PBE run on WHfO5 (space group Pm) finished: volume = 14.0 Å³ per atom
GW (G₀W₀@PBE) run on Sc2GaInN4 (space group P-42m) finished: calculated smallest direct gap = 2.651 eV
PBE run on TaIr2RuO8 (space group Cmm2) (remark: doubtful: it includes the strain energy of another functional's geometry) finished: energy of formation = -1.34 eV per atom
PBE run on MnMg6LiO8 (space group P4/mmm) finished: net moment = 0.25 μB per atom
r2SCAN+SOC run on ReMoS6 (space group P4/m), at 8 GPa finished: density of states within about 0.2 eV of the Fermi level = 0.316 states/eV per atom
PET-MAD-S 1.6 (machine-learned potential) run on HfWCSi (space group R3m), +1.6% biaxial strain in the (0001) plane, other dimensions held finished: energy relative to the unstrained cell = 9.020 meV/atom, mean in-plane stress, positive in tension = 6.252 GPa
GFN1-xTB (tight binding) run on WSi3C4 (space group P3m1) finished: density of states within about 0.2 eV of the Fermi level = 0.287 states/eV per atom
SevenNet-l3i5 (machine-learned potential) run on MoCuKN2 (space group P-4m2), -1.5% uniaxial strain along [100] finished: energy relative to the unstrained cell = 0.485 meV/atom, uniaxial stress, positive in tension = -0.620 GPa
PBEsol run on AlRhCo2 (space group R-3m), on the lattice of IrRhCo2 finished: calculated band gap = 0.00 eV
SevenNet-l3i5 (machine-learned potential) run on ZnCa4O5 (space group R-3m) finished: lowest optical phonon at the zone centre (negative if imaginary) = 58.93 cm⁻¹
LDA run on Zn3Sn2MgSe6 (space group P31m) finished: energy of formation = -0.51 eV per atom
PBE run on pyrite-type MgTe2, +1.5% biaxial strain in the (111) plane, other dimensions held finished: energy relative to the unstrained cell = 3.672 meV/atom, mean in-plane stress, positive in tension = 1.280 GPa
HSE06 run on GaInCu2O4 (space group P-3m1), +1.2% uniaxial strain along [1-100] finished: calculated smallest direct gap = 2.994 eV
MACE-MPA-0 (machine-learned potential) run on ordered Ge0.75Si0.25 (space group Pmn21), +0.75% uniaxial strain along [001] finished: volume = 22.7 Å³ per atom
LDA run on Al2FeF9 (space group P-3m1), -2% biaxial strain in the (0001) plane finished: net moment = 0.42 μB per atom
revPBE run on NaLiCr2F8 (space group Immm), +2.4% biaxial strain in the (100) plane, other dimensions held finished: net moment = 0.50 μB per atom
PBEsol run on AgCuRu (space group I4mm), +1% biaxial strain in the (110) plane finished: density of states within about 0.2 eV of the Fermi level = 0.883 states/eV per atom, mean Fermi velocity = 3.964 10⁵ m/s, energy relative to the unstrained cell = 1.294 meV/atom, mean in-plane stress, positive in tension = 1.648 GPa
PBE run on TiWRu3Ni3 (space group Pmm2), +3% biaxial strain in the (100) plane finished: longest distance from Ti to its first shell of neighbours = 2.793 Å, strain normal to the (100) plane = -3.838 %
PBE0 run on rock-salt AgI finished: calculated band gap = 2.09 eV [lab value: AgI (phase not stated): band gap = 2.8 eV (298 K)]
PBE run on Yb2SO (space group P4/mmm), +2% biaxial strain in the (001) plane (remark: doubtful) finished: lattice constant a = 3.779 Å, mean distance to the nearest neighbour = 2.624 Å, shortest distance from O to its first shell of neighbours = 2.624 Å, longest distance from O to its first shell of neighbours = 2.672 Å
PBE run on MnFePt2 (space group I-4m2) finished: lattice constant a = 3.780 Å, lattice constant c = 8.052 Å, density = 14.46 g/cm³, mean distance to the nearest neighbour = 2.673 Å
r²SCAN run on Cd2Ca (space group P6/mmm) finished: density of states within about 0.4 eV of the Fermi level = 0.531 states/eV per atom
GFN1-xTB (tight binding) run on MoSSe (space group P-3m1), +1.5% uniaxial strain along [0001] (remark: doubtful: it relaxed to a cell whose proportions differ from the given one's by over 8%) finished: volume = 19.4 Å³ per atom
MACE-MPA-0 (machine-learned potential) run on WHfO4 (space group Cmmm) (remark: doubtful: it relaxed to a cell whose proportions differ from the given one's by over 8%; without LO-TO splitting) finished: top optical phonon = 664 cm⁻¹